First-principles data

post-perovskite MgGeO3 (Cmcm), Ge on Mg's site by DD-RSH-CAM (remark: further charges may be stable) => E(2+/0) - E_VBM 4.01 eV, E_CBM - E(2+/0) 2.23 eV
C₇H₇NO₆Sr (P1̄), C vacancy, lattice site 2i, frac. coords [0.18, 0.68, 0.91] by r2SCAN+rVV10 with HSE06 band edges => no-phonon line energy for electron trapping by the defect in charge state +1 3.21 eV, relaxation energy E_rel (electron capture, initial charge +1) 0.92 eV, average phonon energy ⟨ħω⟩ for electron trapping at a defect of charge +1 116 meV, classical barrier height Eb for radiationless electron capture at defect charge +1 1.42 eV, luminescence band maximum for radiative capture of an electron by the defect with charge +1 2.29 eV, emission linewidth at 300 K for electron capture by the +1 charge state 0.78 eV
GdB₁₂ (gadolinium dodecaboride) (Fm3̄m), (110) surface, a half layer of GdB₂ termination above 5 B by r²SCAN => isotropic part of the surface stress tensor (positive for tension) 0.5 N/m
manganese tin germanide (Mn₃Sn₂Ge) (P6/mmm), (101̄0) surface, a half layer of MnGe termination above Sn by r²SCAN => isotropic part of the surface stress tensor (positive for tension) 0.6 N/m
Ba2CaC6O6N6 (R-3), interstitial H by HSE06 => E(1+/1-) - E_VBM 3.86 eV, E_CBM - E(1+/1-) 2.17 eV
(110)-oriented dittmarite-type KMgPO₄·H₂O surface, H termination above O and O by r²SCAN => H surface-atom displacement along the outward normal, referenced to the slab center -0.29 angstrom
(100)-oriented SrSn(PO₄)₂ surface (C2/c), a half layer of Sr termination above O by r²SCAN => surface energy γ 0.9 J/m²
L21 ScPd₂Ga, Cu in dilute solid solution by r²SCAN (remark: it replaces Pd) => solution energy referenced to the solute chemical potential at saturation 0.18 eV, volume difference relative to the pure host -2.4 Å³ per solute atom